DFT results

Formula  Symmetry  Case  Method  Remark  Result
GaRhRuTa  F-43m, #216  in the ZrRuRhGa lattice  DFT-LDA  -  lowest zone-center optical phonon frequency (negative if imaginary) 137.1 cm⁻¹
Mg2Au2Y  I4/mmm, #139  -  r²SCAN+SOC  -  DOS within ~0.2 eV of E_F 0.498 states/eV per atom
CuRhZrSc  F-43m, #216  P = 6 GPa  r2SCAN meta-GGA  -  DOS within ~0.2 eV of E_F 0.669 states/eV per atom; Fermi-surface average of v_F 4.322 10⁵ m/s
AlAg2BS4  I-4, #82  +1.5% biaxial strain in (001), no Poisson relaxation  HSE06 hybrid DFT  -  calculated minimum direct energy gap 3.299 eV
Sn3Ru6TaZr2  Cmmm, #65  -  DFT-LDA  -  DOS within ~0.4 eV of E_F 0.534 states/eV per atom
CdKSbCl6  P312, #149  -2% biaxial strain parallel to (0001)  HISS+SOC  without LO-TO splitting  highest optical phonon frequency at Γ 260 cm⁻¹
Ga2ScLa  P4/mmm, #123  +0.5% [001] uniaxial strain  PET-MAD-S 1.6 (machine-learned potential)  -  average volume per atom 22.4 A^3/atom
SnZnAgRu  F-43m, #216  -  HSE06 hybrid DFT  -  formation enthalpy 0.08 eV atom⁻¹
SrTeF6  C2/m  -  r2SCAN meta-GGA  -  average volume per atom 22.6 A^3/atom
Pb3Ge2Sn  Imm2, #44  -  r2SCAN meta-GGA  -  average volume per atom 34.1 A^3/atom
Ga2InRu6Nb3  Immm, #71  -  r2SCAN meta-GGA  -  average volume per atom 15.0 A^3/atom
Al5P2Sb3  I-4m2, #119  -  DFT (PBEsol)  doubtful  static k value 12.7